{"formula": "GaN(11-20) surface without adsorbates", "case": "reaction Mg(C5H5)2(g) → MgC5H5* + C5H5* (dissociative adsorption; MgC5H5 goes to the Ga atom and C5H5 to the N atom) at two bonded surface atoms (bare Ga and bare N), slab model with a 1.14 nm² lateral cell", "xc": "r2SCAN+rVV10", "remark": "one fragment hasn't reached its own site", "Mg-Ga distance in the product between the atoms that were meant to bond [Å]": 3.13, "d(C-N) of the new bond, product [Å]": 1.52}